Calculated properties

| Crystal | Method | Remark | Area-normalized resistance [fΩ m²] | 1 − T̄ (T̄ = mean electron transmission probability) [%] | Landauer conductance per unit area [×10¹⁵ S/m²] |
|---|---|---|---|---|---|
| the (21-34) twin boundary in WC-type TaN | r2SCAN + Landauer transport | this method missed its lab check on pure metals' clean boundaries; a lower structure may exist; sensitive to the cell, as the crystal has few channels | 122 | 77.5 | 0.006338 |